Q: What does r²SCAN give for LaPt2Zn3 in C2/m?
A: The density of states at the Fermi energy is 0.40 per eV per atom.

Q: What does r²SCAN give for the 119Sn Mössbauer spectrum of Sr$_{2}$Pd$_{6}$GaSn in C2/m?
A: The Sn IS vs. CaSnO$_{3}$ or SnO$_{2}$ is 1.73 mm/s, the Sn quadrupole splitting is 1.81 mm/s, the Sn-site V$_{zz}$ is -21.8 ×10²¹ V/m² and the η$_{Q}$(Sn) is 0.06.

Task: estimate the r²SCAN result for BaGaGe in P6$_{3}$/mmc.
Answer: incompressibility 46 GPa

Task: estimate the HSE result for MgCo$_{2}$Mn$_{4}$O$_{12}$ in C2.
Answer: calculated smallest direct gap 3.43 eV

Q: What does r²SCAN give for MgIn3Ga3 in R-3?
A: The ρλ along the worst axis is 12.6 ×10⁻¹⁶ Ω m².

Q: What does r2SCAN+U give for Fr2MnF6 in Fm-3m?
A: The magnetic moment is 0.33 μB per atom.

Task: estimate the r2SCAN+rVV10 result for K$_{2}$Na$_{3}$TlCl$_{6}$ in C2/m.
Answer: K-site V$_{zz}$ -1.27 ×10²¹ V/m², η$_{Q}$(K) 0.06, size of the K NMR quadrupolar coupling C$_{Q}$ 1.85 MHz, highest K NQR frequency 0.927 MHz, Tl-site V$_{zz}$ -5.01 ×10²¹ V/m² and η$_{Q}$(Tl) 0.34

Q: What does r²SCAN give for Sc$_{4}$Mg$_{3}$In$_{2}$ in P-3m1?
A: The ε″ (interband, 0.5 eV) is 69, the ε″ (interband, 0.75 eV) is 46, the ε″ (interband, 1 eV) is 32, the ε″ (interband, 1.25 eV) is 32, the ε″ (interband, 1.5 eV) is 28 and the ε″ (interband, 2 eV) is 16.

Q: What does r²SCAN give for Ba2Cu3As4 in Ibam?
A: The C$_{44}$ is 32.1 GPa and the C$_{55}$ is 43.9 GPa.

Q: What does r2SCAN shifted to the HSE06 gap give for Fr$_{3}$OsH$_{7}$ in Fmm2?
A: The n(0) is 1.94, the high-frequency dielectric constant ε$_{∞}$ is 3.76, the n at 589 nm is 2.00, the long-wavelength birefringence is 0.035, the birefringence at a wavelength of 589 nm is 0.050 and the Abbe number (ν$_{d}$) is 20.

Task: estimate the HSE result for RbSr$_{2}$NpO$_{6}$ in P2$_{1}$/c.
Answer: calculated VBM–CBM gap 3.19 eV

Task: estimate the r²SCAN result for LaNi$_{2}$Al$_{3}$ in Cmcm (remark: metallic, and in good metals electrons carry most of the heat).
Answer: electronic thermal conductivity κ$_{e}$ at 300 K estimated using the Wiedemann-Franz law 32 W/m-K, Pugh ratio (K/G) 1.72, longitudinal speed of sound 5.81 km/s, transverse sound velocity 3.33 km/s, average elastic wave velocity v$_{m}$ 3.70 km/s, θ$_{D}$ 429 K and κ$_{L}$,min 1.1 W/m-K

Task: estimate the r²SCAN result for HoFeC2 in Amm2.
Answer: plasma energy 3.05 eV, Fermi velocity v$_{F}$ (rms) 3.37 ×10⁵ m/s, product of resistivity and mean free path 18.9 ×10⁻¹⁶ Ω m², min. plasma freq. 2.33 eV, plasma frequency along the direction where it is highest 3.66 eV and best-axis ρλ 13.4 ×10⁻¹⁶ Ω m²

Q: What does r²SCAN give for LaMgSn$_{2}$ in I-42m?
A: The mean interband ε″ (800–2500 nm) is 35.

Task: estimate the r²SCAN result for La$_{3}$RhIn$_{2}$Al$_{3}$ in P-62m.
Answer: formation energy -0.66 eV atom⁻¹

Task: estimate the r²SCAN result for LaRhN in P4$_{2}$/mmc.
Answer: Fermi-level DOS projected onto La 5d orbitals (per eV per La atom) 0.19, Fermi-level DOS projected onto La 4f orbitals (per eV per La atom) 0.047, Fermi-level DOS projected onto Rh 4d orbitals (per eV per Rh atom) 0.45 and Fermi-level DOS projected onto N 2p orbitals (per eV per N atom) 0.20

Task: estimate the r2SCAN shifted to the HSE06 gap result for KNaPrNbO$_{5}$ in P4/nmm.
Answer: n(0) 1.87, high-frequency dielectric constant ε$_{∞}$ 3.49, n at 589 nm 1.90, long-wavelength birefringence 0.011, birefringence at a wavelength of 589 nm 0.014 and Abbe number (ν$_{d}$) 37

Task: estimate the r²SCAN result for Eu$_{2}$RuRh$_{4}$B$_{4}$ in Fmmm.
Answer: density of states at the Fermi energy 0.63 per eV per atom

Q: What does HSE give for Co$_{2}$Rh$_{9}$Ir in P4/mmm?
A: The calculated VBM–CBM gap is 0.00 eV.

Task: estimate the r2SCAN+rVV10 result for HfSnS4 in C2/m.
Answer: in-plane electron mass 0.31 m_e, m$_{e}$* (DOS) 0.96 m_e, conduction-band effective DOS at 300 K 2.3e+19 cm⁻³, energy of the next conduction band above the lowest one 2.00 eV, effective mass of holes 0.87 m_e and in-plane hole effective mass 2.9 m_e

Q: What does r2SCAN+rVV10 give for In$_{3}$GaTe$_{4}$ in I-42m?
A: The In 5s PDOS per atom integrated over occupied states is 1.6, the centroid of the occupied In 5s PDOS (E$_{F}$ = 0) is -4.52 eV, the In 5p PDOS per atom integrated over occupied states is 1.3, the Ga 4s PDOS per atom integrated over occupied states is 1.2, the centroid of the occupied Ga 4s PDOS (E$_{F}$ = 0) is -7.42 eV and the Ga 4p PDOS per atom integrated over occupied states is 1.9.

Task: estimate the r²SCAN result for NASICON-type NaTi$_{2}$(AsO$_{4}$)$_{3}$.
Answer: conduction-band effective mass 4.70 m_e

Task: estimate the r²SCAN result for Nb$_{10}$Si$_{6}$B in P-31m.
Answer: mean atomic volume 15.4 Å³/atom

Q: What does r²SCAN give for gamma TiAl?
A: The size of the Al NMR quadrupolar coupling C$_{Q}$ is 8.63 MHz and the highest Al NQR frequency is 2.59 MHz.